Within r2SCAN, Bi(Nb) in N3 Nb2 Ta1 in P-6m2, hexagonal (+1.5% biaxial strain in the (0001) plane, 1/8 doping) (remark: doubtful: it includes the strain energy of another functional's geometry) is found to have a substitution energy of 6.93 eV.